Computed values

Formula	Case	Theory	Remark	Result
amorphous form of InGaZnO4	H atom (of a hydroxyl; nearest O at 0.983 and 1.73 Å; its O has In at 2.15 Å (which has 5 O), In at 2.20 Å (6 O)) at an O vacancy holding two H (charge 0; as one H on metal and a hydroxyl; the missing O was bonded to 3 In; nearest metals In at 2.0 Å, In at 2.2 Å, In at 2.3 Å, Zn at 3.0 Å and In at 3.2 Å)	LAK on r2SCAN geometries	such values missed their lab check, which had only other elements; a learned potential made the glass; includes a lasting rearrangement of the glass	C_Q(²H) 0.228 MHz; η (EFG) 0.06
bixbyite diindium trioxide	vanadium-for-In substitution, charge +1, spin 1/2, on the In site with 6 O at a mean 2.19 Å, about C2 symmetry, nucleus: O with 1 V at 1.88 Å and 3 In at 2.26 to 2.38 Å, 1.88 Å from the atom with the most spin, mean of 2 alike	HSE06	-	oxygen-17 hyperfine interaction tensor eigenvalue closest to zero 0.39 MHz; ¹⁷O A-tensor eigenvalue of intermediate magnitude 7.47 MHz; ¹⁷O A-tensor eigenvalue of largest magnitude 7.75 MHz; core contribution to the ¹⁷O Fermi contact term -4.73 MHz
bare hexagonal La2O3(0001)	C atom (in C4F3; bonded to F and C, and to O of the surface; C-F 1.33 Å, C-C 1.46 Å, C-surface O 1.21 Å) of reacted hexafluorobutadiene (split into 3 × F (on La) and C4F3 (on La and O)), coverage 0.83 per nm²	HSE06 ΔSCF on r2SCAN+rVV10 geometries	not checked against measurements; other products may be lower; a little less sure, as it converged slowly	C 1s core-level shift (CLS) from the line of C with bonds to 2 F and to C in gas-phase C4F6 -1.44 eV
bare monoclinic ZrO2(-111)	Sn atom (bonded to 4 N, and to 2 O of the surface) of intact adsorbed Sn(NMe2)4, coverage 0.75 per nm²	r2SCAN ΔSCF on r2SCAN+rVV10 geometries	its lab check passed, but had no case like this; its calibration, in a metal, may not carry over	Sn 3d5/2 BE (vs. E_vac of the adsorbate-free surface, one-point calibration to experiment) 490.92 eV
amorphous ternary oxide containing indium and gallium in a mole ratio of 1 to 5	O atom (bonded to 3 Ga; 2.51 Å from the defect) at an O vacancy holding two H (charge +2; as one H on metal and a hydroxyl; the missing O was bonded to 1 In and 2 Ga; nearest metals Ga at 1.8 Å, Ga at 1.9 Å, In at 2.3 Å, Ga at 3.1 Å and Ga at 3.3 Å)	r2SCAN	not checked against measurements; a learned potential made the glass; without the cell's charged background, about 0.2 eV higher per unit of positive charge; with the core hole its sign may differ	O 1s binding energy shift without final-state effects, relative to the O average in the defect-free film 0.43 eV; initial-state contribution to the O 1s binding energy shift, referenced to the same atom with no defect present 0.47 eV
aqueous oxidation of the Si-H bond of Si-H on the dimer of a nine-atom cage cut from Si(100) and capped with H (a cluster model of silicon) by H2O2 with F⁻	+3 explicit H2O, [preassociated etchant] = 1 M, stepwise oxidation	ωB97M-V/C-PCM//B3LYP-D4	this method missed its lab check	Δ‡G at 25 °C (greatest increase from the reactants or any preceding local minimum) 126.6 kJ/mol; log10 of the per-bond transition state theory rate in s⁻¹ at 25 °C with 1 M preformed etchant complex -9.4
Gd-substituted Pbca HfO2 (antipolar orthorhombic), Gd/(all cations) = 6.25%, compensating O vacancy site fraction = 1.56%	epitaxial constraint: polar phase (001), biaxial strain -3%, orientation of lowest energy for this phase, 1 SQS, Hf30Gd2O63	HSE06 on r2SCAN+rVV10 geometries	not checked against measurements; 4f levels left out	theoretical E_g (counting any defect levels) 5.51 eV
amorphous ternary oxide containing gallium and zinc in a mole ratio of 5 to 1	Ga atom (bonded to 5 O at 1.87 to 2.23 Å), pristine, quenched model 6	LAK on r2SCAN geometries	such values missed their lab check; a learned potential made the glass	nuclear quadrupole coupling constant C_Q of ⁷¹Ga -11.5 MHz
Li on W's site in amorphous W36Si14N50	mean over sites	r2SCAN	a learned potential made the glass	net Bader charge of Li 0.87 e; V_Bader(Li) 3.1 Å3; local magnetic moment of Li 0 μ_B; d_min(Li–X), X = any neighbouring atom 1.97 angstrom
trimethylindium on a clean niobium (110) surface	coverage 0.81 per nm², reacted: split into InCH3 (on Nb) and 2 × CH3 (on Nb), 2 In-C bonds opened	r2SCAN+rVV10	this method missed its lab check; other products may be lower	reaction energy for chemisorption from the gas, with reaction at the surface (negative = exothermic) -4.51 eV
pre-reaction complex of the gas-phase protolysis MoBr4 + CH3CH(CH3)OH → Mo(CH3CH(CH3)O)Br3 + HBr	spin triplet	r2SCAN-D4//ωB97X-D3(BJ)	not checked against measurements	H − H(separated reactants) at 298 K -68.7 kJ/mol
amorphous phase of In-Ga-Zn-O with 1:4:1 cation stoichiometry	pristine	HSE06 on r2SCAN geometries	such values missed their lab check; a learned potential made the glass	maximum mean magnitude of the ⁶⁷Zn nuclear quadrupole coupling constant C_Q over 8 quenched samples 26.8 MHz; 1σ variation of the mean ⁶⁷Zn C_Q magnitude across 8 quenched samples 2.3 MHz; average magnitude of the ⁷¹Ga quadrupole coupling constant C_Q, mean of 8 quenched samples 16.8 MHz; gallium-71 mean absolute C_Q (min of 8 quenched samples) 16.4 MHz; gallium-71 mean absolute C_Q (max of 8 quenched samples) 18.0 MHz; 1σ sample-to-sample spread in the mean absolute ⁷¹Ga quadrupolar coupling constant C_Q across 8 quenched samples 0.5 MHz